DFT results

Task: estimate the transition-state theory on optB88-vdW//r2SCAN+rVV10 (no better than guessing on published processes) result for the initial uptake of tricarbonyl(trimethylenemethane)ruthenium after the inhibitor (dimethylamino)trimethylsilane (100 Pa; a full layer wherever it stays) on a-WO3 (4.1 OH/nm², model of W native oxide) vs. a-SiO2 (4.1 OH/nm²) (precursor gas at 10 Pa) (remark: r2SCAN+rVV10 missed its lab check on sticking probabilities; first steps on ideal surfaces, not a film's selectivity; one patch of a glass that a learned potential made; the limits are for a further step that takes 1 s or no time; the reference surface relaxed to a lower form; the slab has a lower form; this approach missed its lab check on selectivity; uptake on SiO2 is rough; uptake on oxidised W is rough).
Answer: lower bound on log₁₀(r_W,ox/r_SiO2) for oxidized W at 150 °C -12.8, lower bound on log₁₀(r_W,ox/r_SiO2) for oxidized W at 250 °C -12.7, log10 of the oxidized-W/SiO2 uptake rate ratio, upper limit, at 150 °C 3.8 and log10 of the oxidized-W/SiO2 uptake rate ratio, upper limit, at 250 °C 4.3